Calculations on Fe5Pt6Pd in Cmmm with PET-OMat-S (machine-learned potential) yield a ΔH_f of -0.22 eV/atom.